| crystal | symmetry | functional | result |
|---|---|---|---|
| Au3Sn2Si | No. 15 | DFT (r2SCAN) | electrons per atom (filled shells, Au 5d) 9.6; band centre from the Fermi level (filled shells, Au 5d) -5.23 eV; electrons per atom (filled shells, Sn 5s) 1.7; band centre from the Fermi level (filled shells, Sn 5s) -7.08 eV; electrons per atom (filled shells, Sn 5p) 2.6; band centre from the Fermi level (filled shells, Sn 5p) -3.50 eV |
| Zr3Pd4Bi4 | No. 6 | DFT (r2SCAN) | electrons per atom (filled shells, Zr 4d) 3.0; band centre from the Fermi level (filled shells, Zr 4d) -2.34 eV; electrons per atom (filled shells, Pd 4d) 9.3; band centre from the Fermi level (filled shells, Pd 4d) -3.45 eV; electrons per atom (filled shells, Bi 6s) 1.7; band centre from the Fermi level (filled shells, Bi 6s) -11.42 eV |
| LaCu3Pd4O12 | Im-3 | r2SCAN+U | electrons per atom (filled shells, La 5d) 1.1; band centre from the Fermi level (filled shells, La 5d) -4.16 eV; electrons per atom (filled shells, La 4f) 0.2; band centre from the Fermi level (filled shells, La 4f) -2.91 eV; electrons per atom (filled shells, Cu 3d) 9.2; band centre from the Fermi level (filled shells, Cu 3d) -4.19 eV |
| TiPdSi | No. 11 | DFT (r2SCAN) | electrons per atom (filled shells, Ti 3d) 2.9; band centre from the Fermi level (filled shells, Ti 3d) -1.98 eV; electrons per atom (filled shells, Pd 4d) 9.2; band centre from the Fermi level (filled shells, Pd 4d) -4.43 eV; electrons per atom (filled shells, Si 3p) 3.1; band centre from the Fermi level (filled shells, Si 3p) -3.68 eV |
| BaTcBr6 | No. 12 | r2SCAN+rVV10 | electrons per atom (filled shells, Ba 5p) 6.0; band centre from the valence band top (filled shells, Ba 5p) -12.63 eV; electrons per atom (filled shells, Tc 4d) 5.3; band centre from the valence band top (filled shells, Tc 4d) -2.98 eV; electrons per atom (filled shells, Br 4p) 5.4; band centre from the valence band top (filled shells, Br 4p) -2.14 eV |
| Y2ScIn3Te6 | C2/m | r2SCAN+rVV10 | electrons per atom (filled shells, Y 4d) 1.9; electrons per atom (filled shells, Sc 3d) 1.7; band centre from the Fermi level (filled shells, Sc 3d) -3.23 eV; electrons per atom (filled shells, In 5s) 1.9; band centre from the Fermi level (filled shells, In 5s) -4.44 eV; electrons per atom (filled shells, In 5p) 1.1 |
| CsK4Cu3F12 | No. 204 | DFT (r2SCAN) | electrons per atom (filled shells, F 2p) 5.7; band centre from the Fermi level (filled shells, F 2p) -3.19 eV |
| LaAuOSe | No. 67 | DFT (r2SCAN) | electrons per atom (filled shells, O 2p) 4.7; band centre from the valence band top (filled shells, O 2p) -3.65 eV; electrons per atom (filled shells, Se 4p) 4.6; band centre from the valence band top (filled shells, Se 4p) -3.15 eV |
| ScCo6Ge4Si2 | No. 191 | DFT (r2SCAN) | electrons per atom (filled shells, Sc 3d) 2.1; band centre from the Fermi level (filled shells, Sc 3d) -3.00 eV; electrons per atom (filled shells, Co 3d) 8.0; band centre from the Fermi level (filled shells, Co 3d) -1.94 eV; electrons per atom (filled shells, Ge 4s) 1.4; band centre from the Fermi level (filled shells, Ge 4s) -9.50 eV |
| MnSn2S3 | No. 62 | r2SCAN+rVV10 | electrons per atom (filled shells, Mn 3d) 5.3; band centre from the valence band top (filled shells, Mn 3d) -3.16 eV; electrons per atom (filled shells, Sn 5s) 1.9; band centre from the valence band top (filled shells, Sn 5s) -5.99 eV; electrons per atom (filled shells, Sn 5p) 1.7; electrons per atom (filled shells, S 3p) 4.8 |
| Pa3Pd2Si4 | No. 12 | DFT (r2SCAN) | electrons per atom (filled shells, Pa 6d) 3.2; band centre from the Fermi level (filled shells, Pa 6d) -2.89 eV; electrons per atom (filled shells, Pa 5f) 1.5; band centre from the Fermi level (filled shells, Pa 5f) -1.24 eV; electrons per atom (filled shells, Pd 4d) 9.1; band centre from the Fermi level (filled shells, Pd 4d) -4.40 eV |
| YAu6In | C2/m | DFT (r2SCAN) | electrons per atom (filled shells, Y 4d) 2.3; band centre from the Fermi level (filled shells, Y 4d) -3.31 eV; electrons per atom (filled shells, Au 5d) 9.7; band centre from the Fermi level (filled shells, Au 5d) -4.63 eV; electrons per atom (filled shells, In 5s) 1.4; band centre from the Fermi level (filled shells, In 5s) -5.98 eV |
| LaEu2Rh | Cmcm | DFT (r2SCAN) | electrons per atom (filled shells, La 5d) 2.1; band centre from the Fermi level (filled shells, La 5d) -1.77 eV; electrons per atom (filled shells, La 4f) 0.2; band centre from the Fermi level (filled shells, La 4f) -2.06 eV; electrons per atom (filled shells, Eu 5d) 1.4; band centre from the Fermi level (filled shells, Eu 5d) -1.43 eV |
| K2NaRuF6 | No. 14 | DFT (r2SCAN) | electrons per atom (filled shells, K 3p) 6.0; band centre from the valence band top (filled shells, K 3p) -13.35 eV; electrons per atom (filled shells, Ru 4d) 6.0; band centre from the valence band top (filled shells, Ru 4d) -2.38 eV; electrons per atom (filled shells, F 2p) 5.7; band centre from the valence band top (filled shells, F 2p) -5.23 eV |
| CaHf2Pt2 | No. 139 | DFT (r2SCAN) | electrons per atom (filled shells, Hf 5d) 3.1; band centre from the Fermi level (filled shells, Hf 5d) -2.71 eV; electrons per atom (filled shells, Pt 5d) 8.8; band centre from the Fermi level (filled shells, Pt 5d) -4.43 eV |
| Na2HgPb | Cmcm | DFT (r2SCAN) | electrons per atom (filled shells, Hg 5d) 9.9; band centre from the Fermi level (filled shells, Hg 5d) -7.38 eV; electrons per atom (filled shells, Pb 6s) 1.8; band centre from the Fermi level (filled shells, Pb 6s) -8.22 eV; electrons per atom (filled shells, Pb 6p) 3.6; band centre from the Fermi level (filled shells, Pb 6p) -1.36 eV |